* Y6I5Cl, atomically thin sheet: r2SCAN (remark: doubtful: the cell and its end members may not have kept one structure) enthalpy of mixing from the two-dimensional end members YCl and YI of the same structure type -1.616 meV per atom